Compound & Symmetry & System & Method & Remark & Result \\
\hline
pair of C40-TaSi$_2$(0001) leads joined through 3.4 × 10¹⁴ atoms cm⁻² of oxygen & - & layers listed bottom to top, close-packed directions aligned & PBEsol + SOC + Landauer transport & the same calculation in r2SCAN missed its lab check on sharp joins of pure metals; an idealized interface & resistance–area product (RA) 2.26 fΩ m²; R̄ 43.4 %; Landauer G/A 0.1920 ×10¹⁵ S/m² \\
Si & Fd-3m & Si knock-on, single 17.2 eV recoil event, 4 Si nearest neighbours, 144-atom supercell at 0 K, initial velocity ~3° from [210] and 38° from the vector to one of those neighbours, aimed to miss the Si atom 3.6 Å ahead by 1.4 Å & RPBE on r2SCAN geometries & not checked against measurements & highest potential energy of any trajectory frame, referenced to the ideal crystal 13.29 eV \\
amorphous InGaZnO_x (In/Ga/Zn molar ratio 2/1/3) & - & O atom (neighbours Zn at 1.86 Å (which has 3 O), In at 2.15 Å (6 O), In at 2.17 Å (6 O), In at 2.31 Å (5 O); 2.54 Å from the defect) at an O vacancy (charge 0; the missing O was bonded to 2 In, 1 Ga and 1 Zn; nearest metals Ga at 1.7 Å, In at 2.1 Å, In at 2.4 Å, Zn at 2.7 Å and Zn at 2.9 Å) & r²SCAN & such values missed their lab check; a learned potential made the glass; it may ionize in a larger cell & ¹⁷O C_Q 2.28 MHz; asymmetry η$_Q$ of the quadrupole coupling tensor 0.70 \\
gas-phase dissociative ionization e⁻ + HfF2(NMe2) → HfF2⁺ + NMe2 + 2 e⁻ & - & - & CCSD(T)//ωB97X-D3(BJ) & not checked against measurements & 0 K thermochemical threshold energy 11.68 eV \\
bare amorphous InGaZnO4 & - & surface O atom (bonded to Ga, and to C of the adsorbate; 0.3 Å below the adsorbate-free surface's top heavy atom) beside reacted CF2 (split into CF (on Ga and O) and F (on Ga and Zn)), coverage 0.86 per nm² & r2SCAN ΔSCF on r2SCAN+rVV10 geometries & its lab check passed, but had no case like this; one small patch, and a learned potential made the glass; other products may be lower; less sure, as electrons probably drifted into a level that the hole pulls down & O 1s core-level binding energy (CLBE, from the surface's pre-adsorption vacuum level, aligned to one measured peak) 539.73 eV; O 1s BE shift from the substrate signal 3.69 eV; core-hole screening contribution to the O 1s BE shift relative to the substrate signal 1.14 eV \\
the gas-phase reaction MoH2(EtCp)2 → MoH(EtCp)2 + H & - & - & r2SCAN+rVV10//PBE0-D3(BJ) & not checked against measurements & enthalpy change for the reaction at 298 K 275.5 kJ/mol \\
polar orthorhombic Hf$_{0.5}$Zr$_{0.5}$O$_2$ containing Ge on 3.12% of cation sites and uncompensated V_O on 1.56% of O sites & - & stress-free boundary conditions, one quasirandom Zr$_{16}$Hf$_{15}$GeO$_{63}$ simulation cell, whole-cell polarization switching that swaps polar and spacer layers & r2SCAN+rVV10 & not checked against measurements & total energy change on polarization reversal with the dopant configuration frozen 16.6 meV per formula unit; ½ΔP on switching, c-axis component 49.1 μC cm⁻² \\
α-cristobalite SiO$_2$(101) slab terminated by 2.4 Me3SiO and 2.4 OH groups per nm² of surface & - & surface Si atom (bonded to O and 2 C, and to O of the adsorbate; 1.3 Å below the adsorbate-free surface's top heavy atom) beside reacted CO2 (turned into C2H3O2 (with CH3 from the slab, on Si)), adsorbed at an areal density of 0.61/nm² & r2SCAN on r2SCAN+rVV10 geometries & one of several forms of this termination; other products may be lower & Bader charge on Si in the ground state 2.99 e; Bader charge on Si in the core-hole state, including the charge of the hole 2.53 e \\
reaction 1/2 [RhCl(PF3)2]2(g) + 2 AlI3(g) → RhAl(s) + AlClI2(g) + 2 PF3(g) + 2 I2(g) & - & - & ωB97M(2) with measured sublimation enthalpies and rev-vdW-DF2's formation energy of the solid & the same calculation in ωB97M-V missed its lab check & Δ$_r$H(298 K) 2.14 eV \\
ordered Hf$_{0.5}$Zr$_{0.5}$O$_2$ & Pc & point defect $\mathrm{La_{Zr}}$, polar orthorhombic phase, Hf and Zr in alternate (001) planes, charge +2, spin 3/2, about C1 symmetry, nucleus: Hf with 7 O at 2.02 to 2.32 Å, 5.11 Å from the atom with the most spin & DD-PBE0 on HSE06 geometries & a lower, rearranged state exists; the ground state is unsure; the defect's images may have set the spin's place; the isotropic part lacks core polarization & isotropic hyperfine coupling constant of ¹⁷⁷Hf -8.14 MHz; ¹⁷⁷Hf anisotropic hyperfine parameter b (A∥ = a + 2b) -0.34 MHz \\
amorphous Al$_2$O$_3$ with 7.2 OH/nm² & - & reaction [CH3O3S]* + MoCl5 → Cl* + [CH3O3S]MoCl4 at a full inhibitor layer of methanesulfonic acid (bound by MeSO3H + OH* → CH3SO3* + H2O; 3.6 per nm²), less one molecule per cell,, 1.11 nm² surface unit cell, gas-phase pressure of 10 Pa & transition-state theory on optB88-vdW//r2SCAN+rVV10 & not checked against measurements; from a constrained structure, not a true saddle; in the adsorbed product the ligand only bridges to the surface; one patch of a glass that a learned potential made; the slab has a lower form; with estimated vibrations & log10 of net reaction events per site per second at 250 °C, disregarding competing reactions -1.0; log10 of net reaction events per site per second at 400 °C, disregarding competing reactions 0.4; log10 of net reaction events per site per second at 550 °C, disregarding competing reactions 1.0 \\
MoP & P-6m2 & - & PBEsol on rescaled r2SCAN geometries & not checked against measurements & ballistic conductance per cross-sectional area of the bulk crystal for [1-210] transport at 300 K 0.628 ×10¹⁵ S/m² \\
the 180° domain wall on (11-20) in R3c LiTaO3 & - & the Y wall, at -1% biaxial strain across the polar axis & r2SCAN+rVV10 & - & wall width 2ξ of a tanh profile 2.8 Å \\
m-HfO$_2$ & - & $\mathrm{V_{O}}$-$\mathrm{H_{i}}$ pair, charge -1, on the O site with 4 Hf at 2.14 to 2.25 Å, atom: O with 4 Hf at 2.09 to 2.28 Å, 2.2 Å from the defect & r2SCAN ΔSCF & such values missed their lab check & O 1s binding energy shift with respect to the corresponding site in the pristine bulk -0.53 eV; O 1s binding energy minus its site-averaged value in the defect-free lattice -0.28 eV; initial-state contribution to the O 1s core-level shift relative to the same site in the perfect crystal -0.44 eV; screening contribution to the O 1s binding-energy shift with respect to the corresponding site in the pristine crystal -0.09 eV \\
dissociative attachment process e + YCl$_3$(C$_2$H$_4$) → Cl⁻ + YCl$_2$(C$_2$H$_4$) in the gas phase & - & - & PBE0-D3(BJ)//ωB97X-D3(BJ) & not checked against measurements & 0 K thermochemical threshold energy 1.11 eV \\
gas-phase dissociative electron attachment e⁻ + AsH(iPr) → As(iPr) + H⁻ & - & - & ωB97M-V//ωB97X-D3(BJ) & not checked against measurements & 0 K thermochemical threshold energy 2.16 eV \\
SiHCl* dissociation to SiCl* and H* on Mo/Si-terminated t-MoSi$_2$(110) & - & - & rev-vdW-DF2 & this method missed its lab check; the path may rise further; the barrier may be far too high, as the path may not begin at the reactant's lowest pose; only an estimate, as no saddle converged & E$_a$ from the adsorbed reactant 0.51 eV \\
polar orthorhombic (Pca21) ZrO$_2$ with Gd on 6.25% of the cation sites and F on 3.12% of the anion sites & - & zero stress, single Zr$_{30}$Gd$_2$O$_{62}$F$_2$ SQS, single domain, axis 1 ∥ long axis, axis 3 ∥ P (fluorite reference) & r2SCAN+rVV10 & not checked against measurements & e33 piezoelectric coefficient -1.58 C/m²; e31 piezoelectric coefficient -1.58 C/m²; e32 piezoelectric coefficient -1.75 C/m²; e15 piezoelectric coefficient -0.23 C/m²; e24 piezoelectric coefficient 0.76 C/m² \\
amorphous In-Ga-Zn oxide (In:Ga:Zn = 1:1:4) & - & O atom (bonded to 4 Zn; 2.82 Å from the defect) at interstitial H (charge -1; as H on metal; nearest metals Zn at 1.6 Å, Zn at 1.9 Å, Zn at 2.6 Å, Zn at 2.8 Å and Zn at 2.9 Å) & LAK on r2SCAN geometries & such values missed their lab check; a learned potential made the glass; usually not the lowest form at this charge; includes a lasting rearrangement of the glass & ¹⁷O C_Q -1.65 MHz \\
Rh & Fm-3m & freestanding 1.76 nm thick membrane with (111) surface orientation, made, slab of 8 atomic layers, ordered O adlayer (8 atoms/nm²) on the top surface, 300 K, transport along [10-1] & PBEsol on rescaled r2SCAN geometries & not checked against measurements; functionals differ widely on its moments & ballistic conductance per unit width for a Fermi level shift of -0.2 eV 36.8 G₀/nm; ballistic conductance per unit width for a Fermi level shift of -0.1 eV 35.9 G₀/nm; ballistic conductance per unit width for a Fermi level shift of +0.1 eV 34.0 G₀/nm; ballistic conductance per unit width for a Fermi level shift of +0.2 eV 32.8 G₀/nm \\
Si–O bond cleavage in Si(OSiH$_3$)$_2$(NH$_2$)-OSiH$_3$ (silicon oxynitride cluster model) by H2O in aqueous solution & - & +3 explicit H2O, pure H2O, associative & r2SCAN-D4/SMD//B3LYP-D4 & this method missed its lab check; the change with temperature is unreliable & log10 of the per-bond transition state theory rate in s⁻¹ at 80 °C in pure H2O 1.6; log10 of the per-bond transition state theory rate in s⁻¹ at 160 °C in pure H2O 1.6 \\
Si-Si bond cleavage in SiH(OH)$_2$-SiH$_3$ (a cluster model of silicon) by HF$_2$⁻ in aqueous solution & - & associative pathway, 3 additional explicit waters, etchant concentration 1 mol/L & ωB97M-V/SMD//B3LYP-D4 & this method missed its lab check & E$_{elec}$(RC) rel. to isolated reactants -50.2 kJ/mol; electronic energy of TS1 (Si–F bond formation) relative to the isolated reactants -12.6 kJ/mol; electronic energy change from the separated reactants to the first intermediate (adduct) -33.5 kJ/mol; relative electronic energy of TS2 (Si–Si scission, separated reactants = 0) -6.8 kJ/mol; ΔE$_{elec}$ of INT2 (bond broken, new group on the center) vs. separated reactants -27.8 kJ/mol; electronic energy of the hydrogen-transfer transition state (TS3) referenced to the infinitely separated reactants -18.2 kJ/mol \\
Ca-doped polar orthorhombic ZrO$_2$ (Pca2₁) with Ca on 3.12% of cation sites and charge-compensating vacancies on 1.56% of O sites & - & one Zr$_{31}$CaO$_{63}$ quasi-random supercell as a single-domain (001) film, equibiaxial strain of +1%, Voigt axes set with 1 on the long axis and 3 on the polarization vector counted from the fluorite structure & r²SCAN & not checked against measurements & stiffness tensor element c$_{44}$ 78 GPa; stiffness tensor element c$_{55}$ 66 GPa; stiffness tensor element c$_{66}$ 98 GPa \\
interstitial O in a stack of orthorhombic Hf0.5Zr0.5O2 between W(001) electrodes with 6.0 more O per nm² & - & 1.9 Å from the terminating plane of the electrode at interface 1, density per area 7.5×10¹³ cm⁻² & HSE & one site in one model; the defect moves or rebonds away from this site & number of electrons the electrode gains from the defect, from Bader analysis -1.06; q$_B$(O), the net Bader charge -1.30 e \\